compound	symmetry	case	theory	remark	result
CdFeO2	P4/mmm	at 4.5 GPa	PW91+U	-	density of states within about 0.2 eV of the Fermi level 0.068 states/eV per atom; spin polarisation near the Fermi level 64.21 %; largest spin moment on one atom 3.699 μB
Ba2FeNbO6	P4/mmm	-	MACE-MPA-0 (machine-learned potential)	not the ground state; without LO-TO splitting	highest zone-center phonon frequency 637 cm⁻¹
Ta2W2C3N	Fmm2	-	DFT-PBE	-	volume 10.9 Å³ per atom
Ga2Al2SbPAs2	Aem2	-3% biaxial strain in the (010) plane	DFT-PBEsol	-	energy relative to the unstrained cell 19.93 meV/atom; mean in-plane stress, positive in tension -4.530 GPa
Zr3NbMo2N6	Cm	+0.5% biaxial strain in the (010) plane	DFT-r2SCAN	-	density of states within about 0.4 eV of the Fermi level 0.237 states/eV per atom; energy relative to the unstrained cell 0.990 meV/atom; mean in-plane stress, positive in tension 2.914 GPa
CsGeBrI2	P4/mmm	-	DFT-r2SCAN	-	lattice constant a 5.981 Å; lattice constant c 5.520 Å; density 4.535 g/cm³; mean distance to the nearest neighbour 3.114 Å
Ti2CTe2	I4/mmm	-	rev-vdW-DF2	-	density 5.404 g/cm³; mean distance to the nearest neighbour 2.380 Å; lattice constant a 4.133 Å; lattice constant c 13.06 Å; mean distance from the Ti site to its 2 nearest neighbours 2.067 Å
ordered PbSe0.25Te0.75	R-3m	+1.5% uniaxial strain along [11-20]	DFT-PBE	-	calculated smallest direct gap 0.708 eV